Calculated properties

[r²SCAN+D3(BJ)] InGa3Te2Se2 (Cm), sheet, 2 layers: directionally averaged hole effective mass (harmonic mean) = 0.227 mₑ
[rev-vdW-DF2] In2CuSb2 (No. 14), (001) surface plane, 11.2 Å thin film: calculated Eg = 0.00 eV
[mBJ] BiNa3O4 (No. 139): onset of the high-absorption region (α ≥ 10/μm) = 2.745 eV, R(589 nm) = 13.21 %, refractive index n (λ = 589 nm) = 2.142, k at 589 nm = 0.000, refractive index n (λ = 193 nm) = 1.499, k at 193 nm = 1.072
[MACE-MPA-0 (machine-learned potential)] chalcopyrite ZnSiAs2 (I-42d), Se substituting for Zn, 1 in 10: substitution energy E_sub = 1.95 eV
[r²SCAN] Zr6MoAg (C2/m): minimum nearest-neighbour distance = 2.911 Å
[HSE06] ZrTe, neutral Zr on the Te site in a sheet, 36 atoms/cell (remark: doubtful): calculated ε(lowest unoccupied) − ε(highest occupied) = 0.191 eV, total magnetization of the cell = 2 Bohr magnetons
[HSE06] Ag2Te2S (No. 2), Bi on the Te site (next to 3 Ag and 1 Te), on 1 of 12 sublattice sites: substitution energy E_sub = 0.34 eV
[vdW-DF-cx] TiMg2O4 (No. 91), Sb on the Mg site (4-fold site), on 1 of 8 sublattice sites (remark: doubtful: it includes the strain energy of another functional's geometry): substitution energy E_sub = 6.01 eV
[r²SCAN] MgSc4C2S (P-6m2), (11-20) surface, 5.0 Å film: electronic DOS in a window of about ±0.2 eV centered on the Fermi energy = 0.598 states/eV per atom
[HSE06] Ag2KRb3P2 (No. 6), Cd on the Ag site, on 1 of 8 sublattice sites: substitution energy E_sub = 0.96 eV
[GGA-PBEsol] Au6Y4SiGe (No. 42): calculated Eg = 0.00 eV
[SCAN] TiHfPd6 (P4/mmm): electronic DOS in a window of about ±0.4 eV centered on the Fermi energy = 0.620 states/eV per atom